{"formula": "ordered WS₁.₂₅Te₀.₇₅", "sg": "Pm, No. 6", "case": "at 1 gigapascals", "xc": "HSE06@PBE", "computed lowest direct bandgap [eV]": 1.041}
{"formula": "Al2BN3", "sg": "P63mc", "case": "at 8 GPa", "xc": "HSE06@PBE", "computed lowest direct bandgap [eV]": 6.349}
{"formula": "GaIn₂N₃", "sg": "Cc, No. 9", "xc": "GGA-PBE", "computed lowest direct bandgap [eV]": 0.182}
{"formula": "GeSSe", "case": "sheet, biaxial strain ε_∥ = -1.5%", "xc": "GGA-PBE", "remark": "doubtful: the gap is so narrow that the bands may be crossed or inverted", "computed lowest direct bandgap [eV]": 0.703}